Q: What does r2SCAN ΔSCF on r2SCAN+rVV10 geometries give for a surface Hf atom (bonded to 6 O, and to N of the adsorbate; 1.1 Å below the adsorbate-free surface's top heavy atom) beside intact adsorbed SiMe2(NMe2)2 on clean m-HfO2(-111) (surface coverage 0.76 nm⁻²) (remark: its lab check passed, but had no case like this; at best metastable, as a reacted form is lower; less sure for a transition metal in a compound)?
A: The Hf 4f7/2 BE shift from the substrate signal is 0.19 eV, the Hf 4f7/2 XPS shift due to initial-state effects, measured from the substrate's own peak is 0.19 eV and the final-state relaxation term in BE(Hf 4f7/2) − BE(substrate Hf 4f7/2) is 0.00 eV.